Calculated properties

| compound | symmetry | case | functional | result |
|---|---|---|---|---|
| ZnAlAsSe | No. 160 | - | mBJ | mean electron mass 0.18 m_e |
| Hf4AuSiC2 | No. 187 | keeping the Ta4AuSiC2 lattice | r2SCAN meta-GGA | resistivity from phonons at 300 K (in the basal plane) 26.25 μΩ cm; resistivity from phonons at 300 K (along c) 58.56 μΩ cm; electron-phonon coupling constant λ 0.444; electrons' mean free path at 300 K 6.266 nm |